Simulation summary

YZrCu$_2$ [Amm2]; DFT (r2SCAN); ΔH$_f$ -0.13 eV atom⁻¹
Ga2Al2N3As [Pm]; hybrid DFT (HSE06); atomic volume 13.2 Å³/atom
La$_4$Ga$_4$SeS [C2/m]; DFT (r2SCAN); mean Ga-site bond distance (CN = 3) 2.513 angstrom
Ge$_3$Si$_4$ [R3m]; TASK; calculated lowest direct bandgap 1.647 eV
monoclinic RbAsS2 [Cc]; DFT (PBEsol); Debye temperature from elastic wave velocities 122.9 K
MgZn$_4$Se$_3$Te$_2$ [Cm], +2% (001) biaxial strain, out-of-plane dimension fixed; hybrid DFT (HSE06); calculated lowest direct bandgap 2.079 eV
Cd5SSe4 [I-4m2]; SOGGA; ΔH$_f$ -0.52 eV atom⁻¹
CsRbNa2Ti2O6 [Amm2]; MACE-MPA-0 (machine-learned potential); atomic volume 16.1 Å³/atom
YLaSi$_2$ [Amm2], cell parameters taken from CaLaSi$_2$; DFT (r2SCAN); density of states within about 0.2 eV of the Fermi energy 0.656 states/eV per atom; ⟨v$_F$⟩ 3.291 10⁵ m/s; orientationally averaged unscreened plasma frequency 3.118 eV; mean ρ$_0$ × λ over crystal directions 20.52 10⁻¹⁶ Ω m²
MgHg$_4$STe$_4$ [I-4m2], under biaxial strain of +1.5% in the (001) plane; N12; calculated band-gap energy 0.00 eV
Rb$_2$InLaS$_4$ [P2/m]; optPBE-vdW; harmonic average of the effective mass of holes over crystal directions 0.690 m_e
monoclinic BaSrHf3O8 [Cm]; hybrid DFT (HSE06); density ρ 7.188 g/cm^3; mean nearest-neighbour distance 2.135 angstrom; a-axis lattice constant 12.17 angstrom; lattice parameter b 6.551 angstrom; unit-cell parameter c 5.495 angstrom; conventional unit-cell parameter β 110.4 °
Pt6Ag2B [Fm-3m]; BEEF-vdW; ΔH$_f$ -0.11 eV atom⁻¹
WTaNbRu3 [P4mm]; r2SCAN+rVV10; atomic volume 15.4 Å³/atom
Hg$_2$Zn$_2$Se$_3$Te [Cm]; HSEsol; atomic volume 26.6 Å³/atom
Al2IBr [C2/m]; HSE06+D3(BJ); atomic volume 34.6 Å³/atom